Computed values

Q: What does r2SCAN+rVV10 give for the (010) surface of monoclinic BaSSeSn [P21/c, no. 14]?
A: The γ_surf is 0.36 J/m2.

Q: What does r2SCAN give for the (0001) surface of trigonal Al7In5N7 [P3m1, no. 156]?
A: The γ_surf is 0.25 J/m2.

Task: estimate the r2SCAN result for the (001) surface of monoclinic FeGa5GdO36Y17 [Cm, no. 8].
Answer: γ_surf 1.41 J/m2

Q: What does r2SCAN give for the (010) surface of mullite-type Al4Bi2O9?
A: The γ_surf is 0.86 J/m2.

Task: estimate the r2SCAN result for the (001) surface of tetragonal Bi2NaTi2W4 [I4/mmm, no. 139].
Answer: γ_surf 0.28 J/m2

Task: estimate the r2SCAN result for the (001) surface of orthorhombic Ba2O3Ru [Immm, no. 71].
Answer: γ_surf 0.54 J/m2

Q: What does r2SCAN+U+rVV10 give for the (10-14) surface of RbFe(CO3)(SeO3) [R3]?
A: The γ_surf is 0.46 J/m2.

Q: What does r2SCAN give for the (11-1) surface of triclinic O4WY [P-1, no. 2]?
A: The γ_surf is 1.01 J/m2.

Q: What does r2SCAN give for the (001) surface of monoclinic As5Cd6Cl5Si2 [C2, no. 5]?
A: The γ_surf is 0.24 J/m2.

Task: estimate the r2SCAN result for the (201) surface of InAlAs2 [P-4m2] (remark: may be polar).
Answer: γ_surf 0.75 J/m2

Q: What does r2SCAN+rVV10 give for the (001) surface of tetragonal PbPdTa4 [P4/nmm, no. 129]?
A: The γ_surf is 0.37 J/m2.

Task: estimate the PBEsol result for the (001) surface of tetragonal Ag5Ti2V10W3 [P4/mmm, no. 123].
Answer: γ_surf 1.11 J/m2

Task: estimate the r2SCAN+rVV10 result for the (130) surface of Rb2PtSe2 [Immm].
Answer: γ_surf 0.52 J/m2

Task: estimate the r2SCAN result for the (01-12) surface of rhombohedral Al7GaLa7O24Pb [R3, no. 146] (remark: perhaps lowered by a distortion).
Answer: γ_surf 1.65 J/m2

Task: estimate the r2SCAN result for the (001) surface of monoclinic AlCs2GaSSe3 [C2/c, no. 15].
Answer: γ_surf 0.20 J/m2

Task: estimate the r2SCAN result for the (11-21) surface of hexagonal Al2LiN3Sr [P63/mmc, no. 194] (remark: may be polar).
Answer: γ_surf 0.70 J/m2

Task: estimate the r2SCAN+rVV10 result for the (101) surface of orthorhombic CuIrTe2 [Pnnm, no. 58].
Answer: γ_surf 0.70 J/m2

Q: What does r2SCAN+rVV10 give for the (010) surface of orthorhombic As4Sr3 [Fdd2, no. 43]?
A: The γ_surf is 0.68 J/m2.

Q: What does r2SCAN give for the (110) surface of monoclinic Al2FeRe2Ti [C2/m, no. 12]?
A: The γ_surf is 2.27 J/m2.

Q: What does r2SCAN give for the (10-11) surface of rhombohedral Re5Sc2Zr [R-3m, no. 166]?
A: The γ_surf is 2.69 J/m2.

Q: What does r2SCAN give for the (11-23) surface of rhombohedral AlCa2O6Sb [R-3, no. 148]?
A: The γ_surf is 1.50 J/m2.

Task: estimate the r2SCAN result for the (010) surface of monoclinic strontium magnesium tantalate [P21/c, no. 14].
Answer: γ_surf 1.40 J/m2

Q: What does r2SCAN give for the (110) surface of orthorhombic N3O2PSrY2 [Fmm2, no. 42]?
A: The γ_surf is 1.68 J/m2.

Task: estimate the r2SCAN result for the (001) surface of orthorhombic S3ScY [Pnma, no. 62].
Answer: γ_surf 0.86 J/m2